First-principles data

In$_{3}$GaYN$_{5}$ [R3m] was studied in GGA-PBE, where its D$_{calc}$ equals 6.052 g/cm³, its mean distance to the closest neighbouring atom equals 2.131 Å, its cell length a equals 3.540 Å, its lattice parameter c equals 43.47 Å and its mean bond length between the Y site and its 4 nearest neighbours equals 2.222 Å.
GaAl$_{2}$N$_{3}$ [Cm] ((001) biaxial strain, ε$_{∥}$ = +3.6%, ε$_{⊥}$ = 0) was studied in CHGNet 0.3.0 (machine-learned potential), where its strain energy equals 33.26 meV per atom and its mean in-plane stress σ$_{∥}$ (positive = tensile) equals 12.79 GPa.